Calculated properties

MgHf2Zr (P4mm)
functional: LDA
formation energy: 0.02 eV atom⁻¹

AuCu₂Zn (I-4m2, #119)
functional: LAK
formation energy: -0.10 eV atom⁻¹

PdCuZnAl (F-43m, #216)
functional: HSE06
formation energy: -0.55 eV atom⁻¹

Zr3Ti3Ge2Sb (P-62m)
functional: HSE06
formation energy: -0.78 eV atom⁻¹

Nb₄VCrMn₆ (I4/mmm, #139)
functional: r²SCAN
formation energy: 0.10 eV atom⁻¹

In3Ga2AlP2As4 (P1)
functional: PBEsol+D3(BJ)
formation energy: -0.22 eV atom⁻¹

Ti2AuZn (I4/mmm)
functional: PET-OMat-S (machine-learned potential)
formation energy: -0.31 eV atom⁻¹

Ti₂SeO (P-62m, #189)
functional: MACE-MPA-0 (machine-learned potential)
formation energy: -1.34 eV atom⁻¹

Au₂In (Cmcm, #63)
functional: LDA
formation energy: -0.11 eV atom⁻¹

ZnGeS₂ (R3m, #160)
functional: SOGGA11
remark: doubtful: it includes the strain energy of another functional's geometry
formation energy: -0.22 eV atom⁻¹

LaRuGe₂ (R-3m, #166)
functional: PET-OMat-S (machine-learned potential)
formation energy: -0.61 eV atom⁻¹

MoMn₅ (C2/m, #12)
functional: PET-OMat-S (machine-learned potential)
formation energy: 0.09 eV atom⁻¹